Simulation summary

A complex of substitutional Se on the S site and H at an interstitial site in 2H-MoS2 (#194) (2H polytype, at the measured lattice, charge 0, C1 symmetry, local vibrational mode: the highest of 3, mainly a stretch of S-H) was studied in DFT-HSE06, where its harmonic vibrational wavenumber equals 2235 1/cm.
The band of the N-H stretch of NH bonded to Hf and Si (one mode per cell) at the reacting site after the step N-H* + HfCl4 → N-HfCl3* + HCl on amorphous Si3N4 surface terminated with 4.3 NH2 and 4.3 NH groups per nm² (1.2 nm² cell) was studied in rev-vdW-DF2 (remark: such values missed their lab check in r2SCAN+rVV10; one small patch, and a learned potential made the glass; the product may have lower forms), where its ω_harm equals 3431 1/cm.
Within DFT-PBEsol, the band of the umbrella of CH3 bonded to Si (3 modes per cell) at the reacting site after the step O-H* + SiMe3(NMe2) → O-SiMe3* + HNMe2 on α-cristobalite SiO2(101) with 4.9 single silanols per nm² (1.6 nm² cell) (remark: such values missed their lab check in r2SCAN+rVV10; the product may have lower forms) is found to have an ω_harm (intensity-weighted mean) of 1207 1/cm.
The band of the wag of GeH2 bonded to Ge (mixed with the rock of GeH2 bonded to Ge; the lower in wavenumber of 2 such; one mode per cell) at the reacting site after the step Ge2H6(g) → Ge2H5* + H* (at the two atoms of one dimer (bare Si and bare Ge)) on bare Si(001)-2×1 (2.4 nm² cell) was studied in rev-vdW-DF2 (remark: the product may have lower forms), where its ω_harm equals 462 1/cm.
A complex of substitutional N on the O site and substitutional P on the Ge site in alpha-quartz GeO2 (#152) (charge 0, C1 symmetry, local vibrational mode: the highest of 7, shared by the defect's P and N) was studied in DFT-r2SCAN (remark: its lab check passed, but had no case like this), where its harmonic vibrational wavenumber equals 1256 1/cm and its harmonic wavenumber after ¹⁴N → ¹⁵N isotopic substitution at the defect N atom equals 1224 1/cm.
The band of the rock of CH3 bonded to N (the lower in wavenumber of 2 such; 3 modes per cell) at the reacting site after the step SiMe3(NMe2) → SiMe3* + NMe2* on bare InP(110) (1.5 nm² cell) was studied in rev-vdW-DF2 (remark: the product may have lower forms), where its ω_harm (intensity-weighted mean) equals 1082 1/cm.
Within r2SCAN+rVV10, the band of the rock of CH3 bonded to N (the highest in wavenumber of 4 such; 3 modes per cell) at the reacting site after the step C-H* + Hf(NMe2)4 → C-Hf(NMe2)3* + HNMe2 on diamond(111) with 1 ML of H (one on each surface C atom) (0.9 nm² cell) (remark: the product may have lower forms) is found to have an ω_harm (intensity-weighted mean) of 1272 1/cm.
Within r2SCAN+rVV10, the band of the Ga-O stretch of OH bonded to Ga (the lower in wavenumber of 2 such; one mode per cell) at the reacting site after the step O-H* + AlMe3 → O-AlMe2* + CH4 on a-InGaZnO4 (6.9 OH/nm²) (1.2 nm² cell) (remark: such values missed their lab check in r2SCAN+rVV10; one small patch, and a learned potential made the glass; the product may have lower forms) is found to have an ω_harm of 620 1/cm.
A complex of an As vacancy defect and H at an interstitial site in AlAs (charge 0, C2v symmetry, local vibrational mode: the 3rd highest of 7, a bend or wag of H across its bonds to Al and Al) was studied in PBEsol at r2SCAN's lattice (remark: the cell may be too small; may depend on the cell's size and k-points), where its harmonic vibrational wavenumber equals 605 1/cm.
The band of the rock of CH3 bonded to three Mo (the higher in wavenumber of 2 such; one mode per cell) at the reacting site after the step InMe3 → InMe2* + Me* on clean Mo(110) (1.1 nm² cell) was studied in DFT-PBEsol (remark: such values missed their lab check in r2SCAN+rVV10; the product may have lower forms), where its ω_harm equals 573 1/cm.
A complex of substitutional N on the O site and an Al vacancy defect in theta-Al2O3 (#12) (charge +4, at a 3-fold site of O, Cs symmetry, local vibrational mode: the 2nd highest of 3) was studied in DFT-r2SCAN (remark: its lab check passed, but had no case like this; the structure may be metastable in r2SCAN), where its harmonic vibrational wavenumber equals 1427 1/cm, its harmonic frequency calculated in the 100-atom host supercell with one k-point equals 1419 1/cm and its harmonic wavenumber after ¹⁴N → ¹⁵N isotopic substitution at the defect N atom equals 1393 1/cm.
A complex of substitutional P on the Si site and substitutional vanadium on the Si site in 4H-SiC (4H polytype, charge +1, C1 symmetry, local vibrational mode: the only one, mostly of atoms other than the defect's P, in a phonon gap) was studied in DFT-r2SCAN (remark: its lab check passed, but had no case like this), where its harmonic vibrational wavenumber equals 683 1/cm and its wavenumber ν̃ in the harmonic approximation (C-13 rather than C-12 at a site 1.79 Å away from the defect's P) equals 668 1/cm.